a single Au adatom on bare rutile TiO2(110) was studied in HSE06//r²SCAN+rVV10 (remark: the same calculation in r2SCAN+rVV10 missed its lab check on barriers; depends on the slab's thickness), where its hopping diffusion barrier E_hop along the lowest-barrier direction equals 0.212 eV.
Within RPBE, an individual Na atom on the (111) surface of Ni (remark: the same calculation in r2SCAN+rVV10 missed its lab check on barriers; a barrier under about 0.01 eV isn't resolved) is found to have a hopping diffusion barrier E_hop along the lowest-barrier direction of 0.004 eV.
a single F adatom on bare GaAs(110) was studied in PBEsol (remark: the same calculation in r2SCAN+rVV10 missed its lab check on barriers), where its hopping diffusion barrier E_hop along the lowest-barrier direction equals 0.681 eV and its hopping diffusion barrier E_hop along the next-easiest direction after the easiest equals 1.305 eV.
an individual Bi atom on the (111) surface of Au was studied in RPBE (remark: the same calculation in r2SCAN+rVV10 missed its lab check on barriers), where its hopping diffusion barrier E_hop along the lowest-barrier direction equals 0.151 eV.
Within RPBE, an individual Si atom on the (110) surface of Al (remark: the same calculation in r2SCAN+rVV10 missed its lab check on barriers) is found to have a hopping diffusion barrier E_hop along the lowest-barrier direction of 0.741 eV, a hopping diffusion barrier E_hop along the next-easiest direction after the easiest of 0.808 eV and an adatom–surface atom exchange barrier, Eex of 0.813 eV.
Within PBEsol, a single Zn adatom on a WSe2 monolayer (remark: the same calculation in r2SCAN+rVV10 missed its lab check on barriers) is found to have a hopping diffusion barrier E_hop along the lowest-barrier direction of 0.039 eV.
an individual cobalt adatom on a two-monolayer pseudomorphic nickel film on Ru(0001) was studied in r²SCAN+rVV10 (remark: not checked against measurements; the search for paths was incomplete; a lower route may have been missed; a lower site may have been missed; it may sink or react before it hops; it's partly embedded in the top layer; the added element's arrangement is assumed), where its hopping diffusion barrier E_hop along the lowest-barrier direction equals 0.289 eV and its adatom–surface atom exchange barrier, Eex equals 0.231 eV.
Within RPBE, a single Hf adatom on Pt(100) (remark: the same calculation in r2SCAN+rVV10 missed its lab check on barriers) is found to have a hopping diffusion barrier E_hop along the lowest-barrier direction of 1.536 eV and an adatom–surface atom exchange barrier, Eex of 0.451 eV.
Within rev-vdW-DF2, a single Pt adatom on a MoSe2 monolayer (remark: the same calculation in r2SCAN+rVV10 missed its lab check on barriers) is found to have a hopping diffusion barrier E_hop along the lowest-barrier direction of 0.574 eV.
an isolated Ag atom on Cl–Si(111) with one Cl bonded to every outermost Si atom was studied in HSE06//r²SCAN+rVV10 (remark: the same calculation in r2SCAN+rVV10 missed its lab check on barriers; the program warned about an electronic state), where its hopping diffusion barrier E_hop along the lowest-barrier direction equals 0.145 eV.
Within r²SCAN+rVV10, an individual Mg atom on the (111) surface of Rh (remark: this method missed its lab check on barriers; the slab's magnetism may be an artefact) is found to have a hopping diffusion barrier E_hop along the lowest-barrier direction of 0.086 eV.
Within PBEsol, an isolated Co adatom on Mo(110) with 25% Zr in the top layer (remark: not checked against measurements; functionals disagree on its spin; the added element's arrangement is assumed) is found to have a hopping diffusion barrier E_hop along the lowest-barrier direction of 1.202 eV.